Task: estimate the DFT-r2SCAN result for AuGaLaZn2 [No. 119].
Answer: cell volume per atom 20.1 Å^3/atom